Neutral interstitial xenon (Xeᵢ) in orthorhombic Ru₂Cl₅I (space group Amm2) (32-atom cell, from the pure elements) was studied in hybrid DFT (HSE06) (remark: doubtful: it includes the strain energy of another functional's geometry), where its formation energy equals 2.78 eV.

A neutral missing gallium atom (VGa) (next to 1 N) in orthorhombic Ga₃BNP₃ (space group Amm2) (32-atom cell) was studied in DFT (r2SCAN), where its largest shift of a host atom equals 0.442 Å.

Within DFT (r2SCAN), monoclinic Y₂SiGe₂ (space group C2/m) is found to have a mean distance from Si to its 8 nearest neighbours of 2.878 Å.

A (112̄0)-oriented surface of trigonal CoPtGe (space group P3m1) (4.0 Å film) was studied in hybrid DFT (HSE06), where its computed band gap equals 0.00 eV.

triclinic Sn₆Sb₂TeSe₃ (space group P1̄) was studied in DFT (r2SCAN), where its density of states within about 0.4 eV of the Fermi level equals 0.445 states/eV per atom.

orthorhombic AlY₄Se₂ (space group Cmcm) was studied in MACE-MPA-0 (machine-learned potential), where its shear modulus (Hill average) equals 28.02 GPa, its Young's modulus (Hill average) equals 74.15 GPa, its Poisson's ratio (Hill average) equals 0.323, its longitudinal speed of sound in a polycrystal equals 4.705 km/s, its transverse speed of sound in a polycrystal equals 2.404 km/s and its elastic Debye temperature equals 269.1 K.

rhombohedral SnIn₂MgO₆ (space group R3) was studied in DFT (r2SCAN) (remark: doubtful), where its hole mass (harmonic mean over directions) equals 1.818 m_e.

Within MS2, bromine at the sulfur position (BrS) (next to 1 Pt and 2 Sn) in monoclinic PtSn₂S₆ (space group C2/m) (1 in 18) (remark: doubtful: it includes the strain energy of another functional's geometry) is found to have a substitution energy of 0.74 eV.

Within DFT (r2SCAN), the (100) surface of Hf2TiNbN4 (space group I-4m2) (11.0 Å film) is found to have a density of states within about 0.2 eV of the Fermi level of 0.386 states/eV per atom.

Within HSEsol, a (100) thin film of Bi₂CsF₇ (about 7 Å thick (on the ordered crystal's own axes), with Br for the outermost F) is found to have an ionization potential of 7.91 eV.

Within r2SCAN+rVV10, molybdenum at the ruthenium position (MoRu) in tetragonal Al₅Ni₂CoRu₂ (space group P4/mmm) (1 in 8) (remark: doubtful) is found to have a largest spin moment on one atom of 1.370 μB.

Sn2BiSbSe6 (space group R3) was studied in r2SCAN+D3(BJ), where its volume equals 28.8 Å³ per atom.

Within LDA+U, arsenic at the silicon position (AsSi) in akimotoite (magnesium metasilicate) (space group R3̄) (1 in 8) is found to have a net spin moment of the cell of 0.999 μB and a largest spin moment on one atom of 0.257 μB.

A (001)-oriented surface of tetragonal Al₃Ag (space group P4/nmm) (15.8 Å film) was studied in DFT-PBEsol, where its density of states within about 0.2 eV of the Fermi level equals 0.357 states/eV per atom.

Within hybrid DFT (HSE06), a (110)-oriented surface of tetragonal PdTa (space group P4/nmm) (4.6 Å film) is found to have a work function of 4.20 eV.

orthorhombic Zr₄Hf₄Sc₃ (space group Immm) was studied in PET-OMat-S (machine-learned potential), where its shear modulus (Hill average) equals 29.39 GPa, its Young's modulus (Hill average) equals 77.79 GPa, its Poisson's ratio (Hill average) equals 0.324, its longitudinal speed of sound in a polycrystal equals 3.771 km/s, its transverse speed of sound in a polycrystal equals 1.926 km/s and its elastic Debye temperature equals 225.5 K.

Within HSE06+D3, a free-standing 2D crystal of monoclinic SnHfSe₄ (space group P2₁/m) (1 layer) is found to have an ionization potential of 6.36 eV.

AgNi3In (space group C2/m) was studied in SevenNet-0 (machine-learned potential), where its formation energy equals 0.04 eV per atom.

The (001) surface of TaNiB (space group Cmcm) (6.1 Å film) was studied in WC (remark: doubtful), where its density of states within about 0.2 eV of the Fermi level equals 0.776 states/eV per atom.

Within PBEsol+DMFT, phosphorus at the sulfur position (PS) in tetragonal MnCd₄S₄Se (space group I4̄) (8.33% P) is found to have a largest lasting moment of a d shell in the paramagnet of 4.779 μB and a largest instantaneous moment of a d shell of 4.802 μB.

A (0001)-oriented surface of trigonal Co₄Fe (space group P3̄m1) (20.2 Å film) was studied in hybrid DFT (HSE06) (remark: doubtful: it includes the strain energy of another functional's geometry), where its surface energy equals 1.77 J/m².

Within DFT-PBEsol, a (100)-oriented surface of tetragonal AgNiLaSi₂ (space group P4/nmm) (8.3 Å film) is found to have a work function of 3.96 eV.

Manganese at the tantalum position (MnTa) in cubic Laves phase Cr₂Ta (1 in 8) was studied in DFT (LDA), where its density of states within about 0.4 eV of the Fermi level equals 1.033 states/eV per atom, its spin polarisation near the Fermi level equals 5.16 %, its net spin moment of the cell equals 3.939 μB and its largest spin moment on one atom equals 2.650 μB.

Within r2SCAN+rVV10, tetragonal Fe₂TiTa₅ (space group P4̄m2) is found to have a volume of 15.7 Å³ per atom.

monoclinic MgSr₈Ba₂ (space group C2/m) was studied in HSEsol, where its computed band gap equals 0.00 eV.

cubic GaCuGe (space group F4̄3m) was studied in PBEsol+D3, where its density of states within about 0.2 eV of the Fermi level equals 0.331 states/eV per atom and its mean Fermi velocity equals 10.98 10⁵ m/s.

orthorhombic WRuO₅ (space group Pmma) was studied in DFT (r2SCAN), where its density of states within about 0.4 eV of the Fermi level equals 0.247 states/eV per atom.

Within rev-vdW-DF2, rhombohedral TaS₂H (space group R3m) is found to have a hole mass (harmonic mean over directions) of 0.915 m_e, a shear modulus (Hill average) of 37.78 GPa, a Young's modulus (Hill average) of 93.34 GPa, an elastic constant C11 of 240.9 GPa and an elastic constant C12 of 71.78 GPa.

Within PET-OMat-S (machine-learned potential), a neutral missing magnesium atom (VMg) (site 1 of 3) in monoclinic Zn₃Cd₂Mg₃O₈ (space group Cm) (32-atom cell, from the pure elements) is found to have a formation energy of 7.92 eV.

Within DFT (r2SCAN), a neutral missing nitrogen atom (VN) (site 2 of 3) in orthorhombic Ti₇HfN₄ (space group Imm2) (36-atom cell) is found to have a mean outward shift of the defect site's first shell of neighbours of 0.040 Å and a largest shift of a host atom of 0.074 Å.

Within r2SCAN+SOC, zinc at the indium position (ZnIn) in trigonal In₃Rh₂Hf₃ (space group P31m) (1 in 18) (remark: doubtful: it includes the strain energy of another functional's geometry) is found to have a substitution energy of 0.31 eV.

orthorhombic AgCuCo₆ (space group Pmm2) was studied in SevenNet-0 (machine-learned potential), where its volume equals 11.9 Å³ per atom.